Simulation summary

ScCrO₃ (R3̄); r2SCAN meta-GGA; volume per atom: 10.7 Å³/atom
Mn₆Fe₇ (P1̄); r2SCAN meta-GGA; volume per atom: 12.7 Å³/atom